DFT results

crystal & space group & functional & incompressibility [GPa] \\
\hline
CoCu$_2$Al & C2/m, no. 12 & PET-OMat-S (machine-learned potential) & 148 \\
Si$_4$SeS & P$\bar{1}$, no. 2 & BEEF-vdW & 27 \\
Pt$_2$Ni$_2$Cu$_3$Ru & I4mm, no. 107 & PBEsol & 226 \\
TaTiNb2Zn12 & I4/mmm & PBEsol & 136 \\
Hf$_2$Zr$_3$C$_5$ & C2/m, no. 12 & SevenNet-0 (machine-learned potential) & 246 \\
CoAl$_5$ & P$\bar{3}$m1, no. 164 & PBEsol & 101 \\
Mg$_2$SeBr$_2$ & C2/m, no. 12 & rVV10 & 29 \\
MgGaAlS$_3$Te & P1, no. 1 & HSE06 & 40 \\
Ga$_2$TeSe & C2/m, no. 12 & rVV10 & 28 \\
Y$_4$SnSiS$_2$ & I$\bar{4}$m2, no. 119 & HSE06 & 73 \\
YPd$_2$Zn$_4$ & P4$_2$/mnm, no. 136 & PET-OMat-S (machine-learned potential) & 94 \\
CoAg & P-3m1 & PET-OMat-S (machine-learned potential) & 124 \\
Mg$_3$Hf$_2$ & R$\bar{3}$m, no. 166 & PET-MAD-S 1.6 (machine-learned potential) & 54 \\
TiIr5 & Cmmm & PBEsol & 343 \\
LaScGa$_2$ & Fm$\bar{3}$m, no. 225 & PET-OMat-S (machine-learned potential) & 62 \\
MgZnPt$_6$ & Fm$\bar{3}$m, no. 225 & HSE06 & 220 \\